Computed values

At the DFT-HSE06 level, an O vacancy with added 2 H near the interface of amorphous HfO2 on amorphous InGa3Zn2O8 (0.1 Å into the amorphous HfO2 from interface 2) (remark: one site in one model; the passivant doesn't stay bonded at the defect) shows a spin-only total magnetic moment of the supercell, charge state +3 of 1 μB and a maximum Hirshfeld spin moment on a single atom (Zn), charge state +3 of 0.34 μB. According to r²SCAN on PBEsol geometries, randomly placed Al atoms on Nb sites in Al3Nb (I4/mmm) (D022 structure, 3.1 per 100 lattice sites, or 12% of the Nb sites) has a density of states at the Fermi level of 0.21 states/(eV atom).